DFT results

formula; symmetry; functional; remark; Mg2Ga2S5–Mg2Al2S5 mixing energy (P-3m1 endmembers as reference) [meV per atom]
monoclinic Mg4AlGa3S10; Cm; HSE06+D3(BJ); doubtful: it includes the strain energy of another functional's geometry; 0.086